| Compound | Symmetry | Case | Functional | Median mean free path of heat carriers [nm] | Thermal-conductivity-weighted median phonon group velocity [km/s] | Median lifetime of heat-carrying phonons [ps] |
|---|---|---|---|---|---|---|
| P1 Sb1 Sn1 Zn1 | I2_12_12_1, no. 24 | for T = 300 K | r2SCAN+rVV10 | 190 | 2.0 | 81 |